DFT results

Crystal, Space group, System, Method, Result
K2Nb3SbO11, C2/c, -, r2SCAN, density ρ 5.17 g/cm3; E_coh 5.79 eV per atom
Hg2Se, P-3m1, start: HSE06, G0W0@HSE06 with spin-orbit coupling, energy margin of the class assignment at the G0W0 level 0.05 eV